Computed values

| Formula | Space group | Theory | Remark | Result |
|---|---|---|---|---|
| WVSiGe | Pmm2, No. 25 | DFT-r2SCAN | - | density of states within about 0.2 eV of the Fermi level 0.596 states/eV per atom |
| RhZr | Pm-3m | DFT (LDA) | - | density of states within about 0.2 eV of the Fermi level 0.950 states/eV per atom; mean Fermi velocity 5.511 10⁵ m/s |
| HfGeP | P4/nmm, No. 129 | DFT-PBEsol | - | density of states within about 0.2 eV of the Fermi level 0.314 states/eV per atom |
| Ba-Mg compound BaMg | Fd-3m, No. 227 | DFT-r2SCAN | - | density of states within about 0.2 eV of the Fermi level 0.227 states/eV per atom |
| lead palladium platinum oxide (PbPdPt$_{2}$O$_{6}$) | Cmmm, No. 65 | r2SCAN+rVV10 | - | density of states within about 0.2 eV of the Fermi level 0.292 states/eV per atom |
| rock-salt InAs | - | HISS | - | density of states within about 0.2 eV of the Fermi level 0.459 states/eV per atom; mean Fermi velocity 8.850 10⁵ m/s |
| Nb-Rh-Pd compound NbRh$_{2}$Pd | P4/mmm, No. 123 | LAK | - | density of states within about 0.2 eV of the Fermi level 0.809 states/eV per atom; mean Fermi velocity 3.229 10⁵ m/s |
| NiAs-type ScTe | P6$_{3}$/mmc, No. 194 | DFT-HSE06 | - | density of states within about 0.2 eV of the Fermi level 0.457 states/eV per atom; mean Fermi velocity 5.171 10⁵ m/s |
| Sr-Au compound SrAu$_{5}$ | F-43m, No. 216 | WC | doubtful | density of states within about 0.2 eV of the Fermi level 0.348 states/eV per atom |
| Pt | Cmcm, No. 63 | optB88-vdW | - | density of states within about 0.2 eV of the Fermi level 1.885 states/eV per atom; mean Fermi velocity 3.703 10⁵ m/s; energy relative to the fcc structure 50.60 meV/atom |
| Ca-Ir-Ni compound Ca$_{2}$IrNi | R3m, No. 160 | vdW-DF2 | - | density of states within about 0.2 eV of the Fermi level 1.213 states/eV per atom; mean Fermi velocity 1.924 10⁵ m/s; largest spin moment on one atom 0.000 μB |
| NdTaSbO | P4/nmm, No. 129 | TM | - | density of states within about 0.2 eV of the Fermi level 0.532 states/eV per atom; spin polarisation near the Fermi level 14.67 %; largest spin moment on one atom 2.819 μB |